First-principles data

- junction between InxGa1−xAs (x = 0.625) and AlxGa1−xAs (x = 0.5625), strained to In0.125Al0.875As (001): HSE06 + SOC conduction band offset ΔE_c (positive if lower in In0.625Ga0.375As) 0.828 eV, valence band offset ΔE_v (positive if lower in Al0.5625Ga0.4375As) 0.450 eV, calculated band gap E_g of In0.625Ga0.375As 0.583 eV, calculated band gap E_g of Al0.5625Ga0.4375As 1.86 eV
- junction between ZnxCd1−xSe (x = 0.375) and ZnxMg1−xSe (x = 0.1875), strained to InP (001): HSE06 + SOC conduction band offset ΔE_c (positive if lower in Zn0.375Cd0.625Se) 0.901 eV, valence band offset ΔE_v (positive if lower in Zn0.1875Mg0.8125Se) 0.700 eV, calculated band gap E_g of Zn0.375Cd0.625Se 1.62 eV, calculated band gap E_g of Zn0.1875Mg0.8125Se 3.22 eV
- junction between InxGa1−xAs (x = 0.6875) and In0.1875Al0.8125As0.75Sb0.25, strained to In0.75Al0.25As (001): HSE06 + SOC conduction band offset ΔE_c (positive if lower in In0.6875Ga0.3125As) 1.04 eV, valence band offset ΔE_v (positive if lower in In0.1875Al0.8125As0.75Sb0.25) 0.0732 eV, calculated band gap E_g of In0.6875Ga0.3125As 0.405 eV, calculated band gap E_g of In0.1875Al0.8125As0.75Sb0.25 1.52 eV
- junction between GaAs1−xPx (x = 0.5) and AlxGa1−xAs (x = 0.6875), strained to GaAs (001): HSE06 + SOC conduction band offset ΔE_c (positive if lower in GaAs0.5P0.5) -0.0290 eV, valence band offset ΔE_v (positive if lower in Al0.6875Ga0.3125As) 0.249 eV, calculated band gap E_g of GaAs0.5P0.5 1.73 eV, calculated band gap E_g of Al0.6875Ga0.3125As 1.95 eV
- junction between Ge and Ge1−xSnx (x = 0.125), strained to Ge0.875Sn0.125 (001): HSE06 + SOC conduction band offset ΔE_c (positive if lower in Ge) -0.115 eV, valence band offset ΔE_v (positive if lower in Ge0.875Sn0.125) -0.0425 eV, calculated band gap E_g of Ge 0.401 eV, calculated band gap E_g of Ge0.875Sn0.125 0.244 eV
- junction between GaAs1−xSbx (x = 0.875) and InAs, strained to AlAs0.25Sb0.75 (001): HSE06 + SOC conduction band offset ΔE_c (positive if lower in GaAs0.125Sb0.875) -0.782 eV, valence band offset ΔE_v (positive if lower in InAs) 0.508 eV, calculated band gap E_g of GaAs0.125Sb0.875 0.581 eV, calculated band gap E_g of InAs 0.307 eV
- GaP0.375Sb0.625/GaAs on GaAs(001): HSE06 + SOC conduction band offset ΔE_c (positive if lower in GaP0.375Sb0.625) -0.258 eV, calculated band gap E_g of GaAs 1.30 eV
- junction between GaAs1−xSbx (x = 0.9375) and AlAs, strained to In0.96Ga0.04P (110): HSE06 + SOC conduction band offset ΔE_c (positive if lower in GaAs0.0625Sb0.9375) 0.0743 eV, valence band offset ΔE_v (positive if lower in AlAs) 1.36 eV, calculated band gap E_g of GaAs0.0625Sb0.9375 0.390 eV, calculated band gap E_g of AlAs 1.82 eV